{"formula": "PrPdIn", "sg": "P-62m", "xc": "r²SCAN", "permittivity at 633 nm (ε1)": 1.9, "permittivity at 633 nm (ε2)": 18}
{"formula": "LiIrGe", "sg": "P4/nmm", "xc": "r²SCAN", "permittivity at 633 nm (ε1)": 16, "permittivity at 633 nm (ε2)": 16}